Calculated properties

TPSS predicts that half-Heusler MnCoTe (-3% uniaxial strain along [111]) has a density of electronic states g(E) within roughly 0.2 eV on either side of the Fermi level of 0.423 states/eV per atom, a Fermi velocity averaged over the Fermi surface of 4.603 10⁵ m/s, a near-E$_{F}$ spin polarization of 99.83 % and a largest single-site spin moment (m$_{max}$) of 3.563 μ_B.
r2SCAN predicts that InGaY$_{2}$N$_{4}$ (R3m) (+1.2% uniaxial strain along [11-20]) (remark: without LO-TO splitting) has a highest optical phonon frequency at Γ of 660 cm^-1.